Task: estimate the DFT-r2SCAN result for the gallium–aluminum complex (Ga(Zr)–Al(Zr)) in monoclinic ZrO₂ (space group P2₁/c) (charge state 0) (remark: such values missed their lab check).
Answer: initial-state O 1s binding-energy shift from the perfect crystal (one atom 3.0 Å from the defect's centre, the highest in value of 3 sorts there) 0.32 eV, initial-state O 1s binding-energy shift from the perfect crystal (one atom 3.1 Å from the defect's centre) -0.48 eV, initial-state O 1s binding-energy shift from the perfect crystal (one atom 3.2 Å from the defect's centre, the lower in value of 2 sorts there) -0.27 eV, initial-state O 1s binding-energy shift from the perfect crystal (one atom 3.2 Å from the defect's centre, the higher in value of 2 sorts there) -0.14 eV, initial-state O 1s binding-energy shift from the perfect crystal (one atom 3.8 Å from the defect's centre) 0.20 eV and initial-state O 1s binding-energy shift from the perfect crystal (one atom 3.9 Å from the defect's centre) -0.04 eV

Task: estimate the DFT-r2SCAN result for the nitrogen–tin complex (Nᵢ–Sn(Hf)) in monoclinic HfO₂ (space group P2₁/c) (charge state +1) (remark: such values missed their lab check).
Answer: initial-state O 1s binding-energy shift from the perfect crystal (one atom 1.3 Å from the defect's centre) 2.40 eV, initial-state O 1s binding-energy shift from the perfect crystal (one atom 1.7 Å from the defect's centre) 0.38 eV, initial-state O 1s binding-energy shift from the perfect crystal (one atom 2.1 Å from the defect's centre) 0.56 eV, initial-state O 1s binding-energy shift from the perfect crystal (one atom 2.5 Å from the defect's centre) 0.42 eV, initial-state O 1s binding-energy shift from the perfect crystal (one atom 2.9 Å from the defect's centre) 2.36 eV and initial-state O 1s binding-energy shift from the perfect crystal (one atom 3.0 Å from the defect's centre, the lower in value of 2 sorts there) -0.01 eV

Task: estimate the DFT-r2SCAN result for the sulfur–beryllium complex (S(O)–Be(Ga)) in beta-Ga₂O₃ (space group C2/m) (+1 charge state, on the gallium site coordinated by 4 O at 1.84 to 1.87 Å and the oxygen site coordinated by 3 Ga at 1.84 to 1.94 Å) (remark: such values missed their lab check).
Answer: initial-state O 1s binding-energy shift from the perfect crystal (one atom 2.0 Å from the defect's centre) -0.09 eV, initial-state O 1s binding-energy shift from the perfect crystal (one atom 2.1 Å from the defect's centre, the lower in value of 2 sorts there) -0.29 eV, initial-state O 1s binding-energy shift from the perfect crystal (one atom 2.1 Å from the defect's centre, the higher in value of 2 sorts there) -0.21 eV, initial-state O 1s binding-energy shift from the perfect crystal (one atom 2.2 Å from the defect's centre) 2.29 eV, initial-state O 1s binding-energy shift from the perfect crystal (one atom 3.1 Å from the defect's centre) 0.23 eV and initial-state O 1s binding-energy shift from the perfect crystal (one atom 3.3 Å from the defect's centre) 0.17 eV

Task: estimate the DFT-r2SCAN result for the gallium–aluminum complex (Ga(Hf)–Al(Hf)) in ordered Hf₀.₅Zr₀.₅O₂ (space group Pc) (defect with net charge -2 in the polar orthorhombic polymorph, (001) planes occupied alternately by hafnium and zirconium) (remark: such values missed their lab check).
Answer: initial-state O 1s binding-energy shift from the perfect crystal (one atom 2.9 Å from the defect's centre, the 2nd highest in value of 3 sorts there) -0.37 eV, initial-state O 1s binding-energy shift from the perfect crystal (one atom 2.9 Å from the defect's centre, the highest in value of 3 sorts there) -0.19 eV, initial-state O 1s binding-energy shift from the perfect crystal (one atom 3.3 Å from the defect's centre) -0.21 eV, initial-state O 1s binding-energy shift from the perfect crystal (one atom 3.5 Å from the defect's centre) -0.22 eV, initial-state O 1s binding-energy shift from the perfect crystal (one atom 3.7 Å from the defect's centre, the lower in value of 2 sorts there) -0.94 eV and initial-state O 1s binding-energy shift from the perfect crystal (one atom 3.7 Å from the defect's centre, the higher in value of 2 sorts there) -0.44 eV

Task: estimate the DFT-r2SCAN result for the fluorine–aluminum complex (F(O)–Al(Y)) in cubic Y₂O₃ (space group Ia3̄) (charge state -1, at the Y site coordinated by 6 O at 2.25–2.33 Å) (remark: such values missed their lab check).
Answer: initial-state O 1s binding-energy shift from the perfect crystal (one atom 3.8 Å from the defect's centre, the higher in value of 2 sorts there) -0.08 eV, initial-state O 1s binding-energy shift from the perfect crystal (one atom 4.1 Å from the defect's centre) -0.10 eV, initial-state O 1s binding-energy shift from the perfect crystal (one atom 4.8 Å from the defect's centre) -0.35 eV, initial-state O 1s binding-energy shift from the perfect crystal (one atom 4.9 Å from the defect's centre) -0.36 eV and initial-state O 1s binding-energy shift from the perfect crystal (one atom 5.1 Å from the defect's centre) -0.39 eV

Q: What does DFT-r2SCAN give for the germanium–gallium complex (Ge(Al)–Ga(Al)) in sapphire (Al₂O₃) (charge state +1) (remark: such values missed their lab check)?
A: The initial-state O 1s binding-energy shift from the perfect crystal (mean over 3 atoms 1.5 Å from the defect's centre) is 1.01 eV, the initial-state O 1s binding-energy shift from the perfect crystal (mean over 3 atoms 2.7 Å from the defect's centre) is 0.69 eV and the initial-state O 1s binding-energy shift from the perfect crystal (mean over 3 atoms 2.8 Å from the defect's centre) is 1.12 eV.